| crystal | system | method | remark | result |
|---|---|---|---|---|
| a shorted capacitor of tetragonal (P4mm) PbTiO3 (001) between Pt(001) electrodes | 16 cation planes thick, ending in TiO2 below and PbO above, fcc Pt strained to fit the film, abrupt single-domain model, polarized toward the top interface, planes counted from the interface that the polarization points away from | r2SCAN+rVV10 | not checked against measurements | local cation–anion polar displacement normal to the interface at cation plane 7 0.35 Å; local cation–anion polar displacement normal to the interface at cation plane 8 0.48 Å; local cation–anion polar displacement normal to the interface at cation plane 9 0.35 Å; local cation–anion polar displacement normal to the interface at cation plane 10 0.48 Å; local cation–anion polar displacement normal to the interface at cation plane 11 0.35 Å; local cation–anion polar displacement normal to the interface at cation plane 12 0.48 Å |
| short-circuited SrRuO<sub>3</sub>/BaTiO<sub>3</sub>/SrRuO<sub>3</sub> (001) capacitor with a tetragonal P4mm film and RuO<sub>2</sub>-terminated electrodes | 21 cation planes thick, ending in BaO, cubic perovskite SrRuO3 strained to fit the film, abrupt single-domain model, planes counted from the interface that the polarization points away from | r2SCAN+rVV10 | not checked against measurements | local cation–anion polar displacement normal to the interface at cation plane 7 0.08 Å; local cation–anion polar displacement normal to the interface at cation plane 8 0.10 Å; local cation–anion polar displacement normal to the interface at cation plane 9 0.08 Å; local cation–anion polar displacement normal to the interface at cation plane 10 0.10 Å; local cation–anion polar displacement normal to the interface at cation plane 11 0.08 Å; local cation–anion polar displacement normal to the interface at cation plane 12 0.10 Å |
| zero-bias junction of w-Al<sub>0.67</sub>Sc<sub>0.33</sub>N(0001) with Ti-terminated TiN(111) on both sides | 8 cation planes thick, ordered alloy with zigzag chains of the rarer cation, at +2% biaxial strain, rock-salt TiN strained to fit the film, abrupt single-domain model, planes counted from the interface that the polarization points away from | r2SCAN+rVV10 | not checked against measurements | local cation–anion polar displacement normal to the interface at cation plane 7 0.47 Å; local cation–anion polar displacement normal to the interface at cation plane 8 0.50 Å |